Simulation summary

Nb on Hf's site in a stack of monoclinic HfO2(010) between TiN(001) electrodes, 3.1 Å from the electrode's outer plane at interface 1, in the monoclinic HfO2, at a site bonded to 7 O, 9.4×10¹³ per cm²
functional: r²SCAN
remark: one site in one model; includes another atom's leaving its site; includes a wider rearrangement of the stack; another form of the defect shifts it differently; only its sign was checked against measurements
shift of the electron barrier (positive if the effective work function rises): 0.19 eV